Formula	Symmetry	System	Theory	Result
SrCaCuGa	R3m, #160	-	DFT-PBEsol	softest optical mode frequency at q = 0 (negative if unstable) 86.62 cm^-1; ρ<sub>ph</sub>(300 K) in the ab plane 32.49 uOhm cm; c-axis resistivity due to electron-phonon scattering at 300 K 41.25 uOhm cm; EPC constant λ 0.373; electronic mean free path at T = 300 K 5.929 nm
Hf<sub>2</sub>TiSe<sub>3</sub>Te<sub>3</sub>	P3m1, #156	at 2 GPa	rVV10	softest optical mode frequency at q = 0 (negative if unstable) 23.66 cm^-1